First-principles data

- PtLa₄O₈ in Cmmm, P = 1.5 GPa: HSE06 hybrid DFT (remark: doubtful) reciprocal of the direction-averaged inverse hole effective mass 4.745 m0
- zinc telluride in P6₄22, ε_biax = -1% in the (10-10) plane: r2SCAN meta-GGA reciprocal of the direction-averaged inverse hole effective mass 0.194 m0, energy relative to the unstrained structure 1.937 meV per atom, average in-plane stress (tensile positive) -1.157 GPa [observed: unstrained ZnTe (phase not stated): hole mass = 0.6 m_e (weighted average)]